Ta diffusion along the coincidence interface of Rh(111) with O-terminated α-quartz SiO2(0001), 13:4 surface unit cells, twist angle 13.9°, in-plane strain in SiO2 of -1.5% and -1.5%
functional: RPBE
remark: the same calculation in r2SCAN missed its lab check; an idealized interface; metastable, as the host can rebuild around the defect
energy penalty for Ta as an interstitial or interstitialcy relative to its most stable state there: 1.61 eV